Task: estimate the r²SCAN+U, at the ground state's structure result for LaYO3 [Ibca].
Answer: estimated depth of Ce³⁺'s 5d level below the conduction band 0.43 eV

Task: estimate the PBEsol, at the ground state's structure result for La2SiO3S2 [I4/m].
Answer: estimated depth of Ce³⁺'s 5d level below the conduction band 0.44 eV

Q: What does PBEsol, at the ground state's structure give for YPO4 (yttrium phosphate) [P21/c]?
A: The estimated depth of Ce³⁺'s 5d level below the conduction band is 0.79 eV.

Task: estimate the PBEsol, at the ground state's structure result for LiGdCl4 [I41/a].
Answer: estimated depth of Ce³⁺'s 5d level below the conduction band 1.26 eV

Q: What does PBEsol, at the ground state's structure give for CaSiN2 (calcium silicon nitride) [Pbca]?
A: The estimated depth of Ce³⁺'s 5d level below the conduction band is 1.32 eV.

Q: What does r²SCAN+U, at the ground state's structure give for YLaI2Cl4 [C2]?
A: The estimated depth of Ce³⁺'s 5d level below the conduction band is 0.76 eV.

Q: What does PBEsol, at the ground state's structure give for Ac2GdKO4I2 [P4/mmm]?
A: The estimated depth of Ce³⁺'s 5d level below the conduction band is -0.04 eV.

Task: estimate the r²SCAN+U, at the ground state's structure result for SrSnP2O8 [C2/c].
Answer: estimated depth of Ce³⁺'s 5d level below the conduction band 0.42 eV

Q: What does r²SCAN+U, at the ground state's structure give for SrBaSiO4 [Pnma]?
A: The estimated depth of Ce³⁺'s 5d level below the conduction band is 1.34 eV.

Task: estimate the r²SCAN+U, at the ground state's structure result for Ba2CaGa2N4 [Pnna].
Answer: estimated depth of Ce³⁺'s 5d level below the conduction band 0.26 eV

Q: What does r²SCAN+U, at the ground state's structure give for YLu3O6 [R-3] (site: Y2)?
A: The estimated depth of Ce³⁺'s 5d level below the conduction band is 0.29 eV.

Q: What does PBEsol, at the ground state's structure give for monticellite (calcium magnesium orthosilicate) [Pnma]?
A: The estimated depth of Ce³⁺'s 5d level below the conduction band is 0.62 eV.

Q: What does r²SCAN+U, at the ground state's structure give for La3GdO4Cl4 [Pmm2]?
A: The estimated depth of Ce³⁺'s 5d level below the conduction band is 0.02 eV.

Task: estimate the PBEsol, at the ground state's structure result for BeLa2Li4SiO8 [P-42m].
Answer: estimated depth of Ce³⁺'s 5d level below the conduction band 0.82 eV

Q: What does r²SCAN+U, at the ground state's structure give for Al4GaSc4La6BO24 [I-4c2]?
A: The estimated depth of Ce³⁺'s 5d level below the conduction band is 0.36 eV.

Q: What does r²SCAN+U, at the ground state's structure give for Y3AlO6 [Cmc21]?
A: The estimated depth of Ce³⁺'s 5d level below the conduction band is 0.81 eV.